DFT results

| Formula | Symmetry | Functional | Shear modulus [GPa] | Young's modulus [GPa] |
|---|---|---|---|---|
| TiNiPr<sub>2</sub>O<sub>6</sub> | P2<sub>1</sub>/c | r2SCAN+U | 82 | 212 |